| Formula | Symmetry | Case | Functional | Result |
|---|---|---|---|---|
| La3Ru2NiSn3 | P-62m | - | r²SCAN | atomic volume 22 Å³ per atom |
| MgNiSn2O6 | R3 | - | optB86b-vdW | magnetic moment 0.2 Bohr magnetons per atom |
| Ba3CaS4 | Pmma | - | optB88-vdW | hole effective mass (harmonic mean over directions) 0.554 m0 |
| YPd4Cu2Si | R-3m | +1.5% biaxial strain in (0001), no Poisson relaxation | GGA-PBEsol | electronic DOS in a window of about ±0.2 eV centered on the Fermi energy 0.478 states/eV per atom; E_strain 7.214 meV atom⁻¹; average in-plane normal stress (+ tensile, − compressive) 4.984 GPa |